Calculated properties

When LiYSe$_{2}$ (lithium yttrium selenide) (space group I4$_{1}$/amd, #141) is calculated with HSE, the calculated bandgap is 2.4 eV. When TaTiN$_{2}$ (tantalum titanium nitride) (space group Pmma, #51) (at the lattice parameters of TaMoN$_{2}$) is calculated with HSE, the calculated bandgap is 0.0 eV. In the lab, unstrained BN (hexagonal, P63/mmc) shows a band gap of 6.4 eV (approximate). We ran LDA on h-boron nitride (-1.5% [1$\bar{1}$00] uniaxial strain) and found that its calculated bandgap is 4.0 eV. We ran evGW@r2SCAN on Rb$_{2}$SnBrI$_{3}$ (space group Immm, #71) (at the lattice parameters of Cs$_{2}$SnBrI$_{3}$) and found that its calculated bandgap is 2.3 eV. We ran rVV10 on ordered Ti$_{0.5}$Zr$_{0.5}$S$_{1.5}$Se$_{0.5}$ (space group Cm, #8) and found that its calculated bandgap is 0.2 eV. We ran r²SCAN on Ga$_{3}$Al$_{2}$BAs$_{6}$ (space group P3m1, #156) ((0001) plane strained biaxially by -0.8%) and found that its calculated bandgap is 0.4 eV. When Ga4PAsSb2 (space group P-4m2) (on the lattice of In4PAsSb2) is calculated with SCAN+rVV10, the calculated bandgap is 0.0 eV. We ran HSE on Ag$_{3}$AsS$_{4}$ (silver thioarsenate) (space group Pmn2$_{1}$, #31) and found that its calculated bandgap is 1.7 eV.